When Ti5Ni6Zn (space group Immm) is calculated with r2SCAN meta-GGA, the C_abs/V of a small sphere in water (400–700 nm) is 10 μm²/μm³ and the C_abs/V of a small sphere in water (700–1350 nm) is 7.2 μm²/μm³.
When Zr₇Rh₃ (space group P6₃mc) is calculated with r2SCAN meta-GGA, the C_abs/V of a small sphere in water (400–700 nm) is 14 μm²/μm³ and the C_abs/V of a small sphere in water (700–1350 nm) is 4.1 μm²/μm³.